Computed values

PBEsol predicts that tetragonal CoZnTe$_{2}$ (space group P-4m2, No. 115) (+3% isotropic strain within the (001) plane) has a relative change in the (001) interplanar spacing of -3.942 %.